First-principles data

transition-state theory on PBEsol run on Nb/Ta(110), single adatom at a close-packed step (remark: the same calculation in r2SCAN+rVV10 missed its lab check on barriers) finished: jump rate per path over the step edge to the lower terrace at 25 °C = 1.1e-21 s⁻¹, jump rate per path over the step edge to the lower terrace at 100 °C = 6.1e-15 s⁻¹, jump rate per path over the step edge to the lower terrace at 250 °C = 3e-07 s⁻¹, jump rate per path over the step edge to the lower terrace at 400 °C = 0.0054 s⁻¹
transition-state theory on RPBE with r2SCAN+rVV10's prefactor run on Nb/Mo(110), single adatom at a close-packed step (remark: the same calculation in r2SCAN+rVV10 missed its lab check on barriers) finished: jump rate per path over the step edge to the lower terrace at 25 °C = 1.6e-12 s⁻¹, jump rate per path over the step edge to the lower terrace at 100 °C = 1.2e-07 s⁻¹, jump rate per path over the step edge to the lower terrace at 250 °C = 0.042 s⁻¹, jump rate per path over the step edge to the lower terrace at 400 °C = 50 s⁻¹
transition-state theory on r2SCAN+rVV10 run on a single Rh adatom at a B step (with a triangular microfacet) of Al(111) (remark: this method missed its lab check on barriers; the adatom is metastable, as it's lower once it enters or rearranges the surface) finished: jump rate per path over the step edge to the lower terrace at 25 °C = 170 s⁻¹, jump rate per path over the step edge to the lower terrace at 100 °C = 19000 s⁻¹, jump rate per path over the step edge to the lower terrace at 250 °C = 4.3e+06 s⁻¹, jump rate per path over the step edge to the lower terrace at 400 °C = 8.5e+07 s⁻¹
transition-state theory on r2SCAN+rVV10 with PBEsol's prefactor run on single Sb adatom at a square-microfacet (A-type) step on the Hf(0001) surface (remark: this method missed its lab check on barriers; the slab's magnetism may be an artefact) finished: jump rate per path over the step edge to the lower terrace at 25 °C = 0.0029 s⁻¹, jump rate per path over the step edge to the lower terrace at 100 °C = 2.6 s⁻¹, jump rate per path over the step edge to the lower terrace at 250 °C = 6000 s⁻¹, jump rate per path over the step edge to the lower terrace at 400 °C = 440000 s⁻¹
transition-state theory on RPBE with r2SCAN+rVV10's prefactor run on isolated Rh adatom at the B-type step (triangular microfacet) on Ag(111) (remark: the same calculation in r2SCAN+rVV10 missed its lab check on barriers; the adatom is metastable, as it's lower once it enters or rearranges the surface) finished: jump rate per path over the step edge to the lower terrace at 25 °C = 39 s⁻¹, jump rate per path over the step edge to the lower terrace at 100 °C = 5500 s⁻¹, jump rate per path over the step edge to the lower terrace at 250 °C = 1.6e+06 s⁻¹, jump rate per path over the step edge to the lower terrace at 400 °C = 3.6e+07 s⁻¹
transition-state theory on r2SCAN+rVV10 with RPBE's prefactor run on a single Ni adatom at a close-packed step of Ni(100) (remark: this method missed its lab check on barriers) finished: jump rate per path over the step edge to the lower terrace at 25 °C = 1.4e-08 s⁻¹, jump rate per path over the step edge to the lower terrace at 100 °C = 0.00018 s⁻¹, jump rate per path over the step edge to the lower terrace at 250 °C = 8.5 s⁻¹, jump rate per path over the step edge to the lower terrace at 400 °C = 3400 s⁻¹